{"formula": "AlYO3", "sg": "P21/m, no. 11", "xc": "PBEsol", "formation energy [eV per atom]": -3.39, "lab value": "AlYO3 (perovskite, Pnma): formation enthalpy -1813.4 kJ/mol (298 K)"}
{"formula": "GaAuSe2", "sg": "P1, no. 1", "xc": "rVV10", "formation energy [eV per atom]": -0.24}
{"formula": "InPdPtSc", "sg": "F-43m, no. 216", "xc": "r²SCAN", "formation energy [eV per atom]": -0.99}
{"formula": "Ba2NH", "sg": "P-3m1, no. 164", "xc": "RPA@r²SCAN", "formation energy [eV per atom]": -0.62}
{"formula": "W2InSi3", "sg": "P4mm", "xc": "r²SCAN", "formation energy [eV per atom]": -0.02}
{"formula": "GaAl2N2Sb", "sg": "Cm", "xc": "HSE06", "remark": "doubtful: it includes the strain energy of another functional's geometry", "formation energy [eV per atom]": -0.49}
{"formula": "Mg3Cd3Se5Te", "sg": "P3m1, no. 156", "xc": "r²SCAN+SOC", "remark": "doubtful: it includes the strain energy of another functional's geometry", "formation energy [eV per atom]": -1.04}
{"formula": "Zr3In", "sg": "P63/mmc", "xc": "WC", "formation energy [eV per atom]": -0.27}
{"formula": "ordered Sc2S0.5Se2.5", "sg": "C2/m, no. 12", "xc": "PET-MAD-S 1.6 (machine-learned potential)", "formation energy [eV per atom]": -1.94}
{"formula": "Al3CoIr2", "sg": "P-3m1, no. 164", "xc": "AM05", "formation energy [eV per atom]": -0.82}
{"formula": "Nb2TaMo3", "sg": "P4mm", "xc": "LDA", "remark": "doubtful: it includes the strain energy of another functional's geometry", "formation energy [eV per atom]": -0.13}
{"formula": "HgAg2GeTe4", "sg": "I-4, no. 82", "xc": "r²SCAN", "formation energy [eV per atom]": -0.13}
{"formula": "ordered LiIn0.5Al0.5SSe", "sg": "P1, no. 1", "xc": "MACE-MPA-0 (machine-learned potential)", "formation energy [eV per atom]": -1.05}
{"formula": "HfSeH2", "sg": "R3m", "xc": "PET-OMAD-S (machine-learned potential)", "formation energy [eV per atom]": -0.83}
{"formula": "Zr2HfY", "sg": "Cmmm, no. 65", "xc": "HSE06", "remark": "doubtful: it includes the strain energy of another functional's geometry", "formation energy [eV per atom]": 0.23}
{"formula": "Ga2Ir3Sr", "sg": "P6/mmm, no. 191", "xc": "PET-OMAD-S (machine-learned potential)", "formation energy [eV per atom]": -0.46}
{"formula": "AlGa2La2As5", "sg": "I-4m2, no. 119", "xc": "r²SCAN", "formation energy [eV per atom]": -0.65}
{"formula": "MnCd3O4", "sg": "Pmmm", "xc": "HSE06", "formation energy [eV per atom]": -1.23}
{"formula": "TeSO4", "sg": "Ima2, no. 46", "xc": "HSE06", "formation energy [eV per atom]": -0.97}
{"formula": "NbSnS2Se2", "sg": "P-6m2", "xc": "BEEF-vdW", "formation energy [eV per atom]": -0.49}
{"formula": "ordered HgS0.2Te0.8", "sg": "Imm2, no. 44", "xc": "HSE06", "remark": "doubtful: it includes the strain energy of another functional's geometry", "formation energy [eV per atom]": -0.26}
{"formula": "AlAsS4", "sg": "I-4, no. 82", "xc": "PET-MAD-S 1.6+D3(BJ) (machine-learned potential)", "formation energy [eV per atom]": -0.61}
{"formula": "Sb6O8S", "sg": "R-3, no. 148", "xc": "LDA", "formation energy [eV per atom]": -1.20}
{"formula": "BaLi2AsP", "sg": "I4mm, no. 107", "xc": "optB86b-vdW", "remark": "doubtful: it includes the strain energy of another functional's geometry", "formation energy [eV per atom]": -0.91}
{"formula": "AuPdRhZr", "sg": "Pmmm, no. 47", "xc": "LDA", "remark": "doubtful: it includes the strain energy of another functional's geometry", "formation energy [eV per atom]": -0.76}
{"formula": "NaAlP2Se6", "sg": "C2", "xc": "rVV10", "formation energy [eV per atom]": -0.46}
{"formula": "CdBeSr4P2As2", "sg": "Pm, no. 6", "xc": "r²SCAN", "formation energy [eV per atom]": -1.02}
{"formula": "CuPt2B", "sg": "Imma, no. 74", "xc": "r²SCAN+SOC", "remark": "doubtful: it includes the strain energy of another functional's geometry", "formation energy [eV per atom]": -0.04}
{"formula": "Cd5ZnTe6", "sg": "R3, no. 146", "xc": "PBEsol", "formation energy [eV per atom]": -0.38}
{"formula": "RuZr2Mg3", "sg": "P4/mmm, no. 123", "xc": "r²SCAN", "formation energy [eV per atom]": -0.17}
{"formula": "CuSnAsTe", "sg": "R3m", "xc": "TM", "formation energy [eV per atom]": -0.03}
{"formula": "TaLaO4", "sg": "I41/a, no. 88", "xc": "PBEsol", "formation energy [eV per atom]": -3.28}